Simulation summary

- ZnMe2 adsorbed on bare monoclinic HfO2(-111), coverage 0.76 per nm², intact: r2SCAN+rVV10 length of the shortest adsorbate-to-surface C-Hf bond 2.63 Å, length of the shortest adsorbate-to-surface Zn-O bond 2.10 Å, largest change in d(Zn–C) from the free to the adsorbed molecule 0.128 Å